DFT results

optB88-vdW run on collapsed tetragonal calcium iron arsenide(100) slab (I4/mmm, #139), 5.9 Å film (remark: doubtful: it includes the strain energy of another functional's geometry) finished: surface energy σ = 1.66 J m-2
PET-OMat-S (machine-learned potential) run on B1 yttrium monoantimonide(001) slab, 9.2 Å film finished: surface energy σ = 0.53 J m-2
PET-MAD-S 1.6 (machine-learned potential) run on monoclinic PtPdGeSi(010) slab (P21/m, #11), 7.2 Å film finished: surface energy σ = 1.34 J m-2
MACE-MPA-0 (machine-learned potential) run on monoclinic RbAuI3(100) slab (C2/m, #12), 11.7 Å film finished: surface energy σ = 0.09 J m-2
RPBE run on NaCl-type barium monoxide(001) slab, 8.4 Å film finished: surface energy σ = 0.28 J m-2
r2SCAN run on orthorhombic Ti2GaAl(110) slab (Pmmm, #47), 11.6 Å film finished: surface energy σ = 1.80 J m-2
PBEsol run on monoclinic Sn4Ge3(001) slab (C2/m, #12), 6.1 Å film finished: surface energy σ = 0.38 J m-2
SevenNet-l3i5 (machine-learned potential) run on hexagonal Mn3Sn(0001) slab (P63/mmc, #194), 4.2 Å film finished: surface energy σ = 1.09 J m-2
PBE run on PtGe2 (Pnnm), (100) surface, 8.7 Å film finished: surface energy σ = 1.39 J m-2
PBE run on orthorhombic Pt2GeSi(100) slab (Pmn21, #31), 3.6 Å film (remark: doubtful: it includes the strain energy of another functional's geometry) finished: surface energy σ = 0.87 J m-2
r2SCAN run on rhombohedral GaAlO3(11-20) slab (R3c, #161), 9.8 Å film (remark: doubtful: it includes the strain energy of another functional's geometry) finished: surface energy σ = 1.97 J m-2
PW91 run on O3-NaCoO2 (R-3m), (11-20) surface, 5.9 Å film (remark: doubtful: it includes the strain energy of another functional's geometry) finished: surface energy σ = 1.53 J m-2
LDA run on cubic Au (gold) (Fm-3m, #225), (111) slab, 7.0 Å film finished: surface energy σ = 1.16 J m-2 [lab value: Au (fcc, Fm-3m): mean surface energy = 1.4 J/m² (solid surface tension)]
SevenNet-l3i5 (machine-learned potential) run on WC-type MoN (P-6m2), (11-20) surface, 5.7 Å film finished: surface energy σ = 1.76 J m-2
PET-OMat-S (machine-learned potential) run on PbMgSe2 (R-3m), (11-20) surface, 4.1 Å film finished: surface energy σ = 0.18 J m-2
PBEsol+D3 run on LaAsTe (Pnma), (010) surface, 6.2 Å film (remark: doubtful: it includes the strain energy of another functional's geometry) finished: surface energy σ = 1.29 J m-2
r2SCAN run on hexagonal GST-124(10-11) slab, 3.7 Å film (remark: doubtful: it includes the strain energy of another functional's geometry) finished: surface energy σ = 0.34 J m-2
revPBE run on indium(II) telluride-II(001) slab, 9.4 Å film finished: surface energy σ = 0.12 J m-2
PBEsol run on orthorhombic Ta2NbSi6(001) slab (C222, #21), 19.8 Å film (remark: doubtful: it includes the strain energy of another functional's geometry) finished: surface energy σ = 2.67 J m-2
PBE run on orthorhombic CoNi2Al2(010) slab (Imm2, #44), 3.5 Å film finished: surface energy σ = 1.88 J m-2
WC run on HfSnS4 (I41/a), (110) surface, 4.4 Å film (remark: doubtful: it includes the strain energy of another functional's geometry) finished: surface energy σ = 0.31 J m-2
PBE+rVV10L run on Hf2ZrCN2 (I4/mmm), (001) surface, 20.8 Å film (remark: doubtful: it includes the strain energy of another functional's geometry) finished: surface energy σ = 1.61 J m-2
LDA run on Pb2TeS (R-3m), (11-20) surface, 8.9 Å film (remark: doubtful: it includes the strain energy of another functional's geometry) finished: surface energy σ = 0.38 J m-2
PBE run on orthorhombic TaWMo(010) slab (Fmm2, #42), 11.3 Å film (remark: doubtful: it includes the strain energy of another functional's geometry) finished: surface energy σ = 2.84 J m-2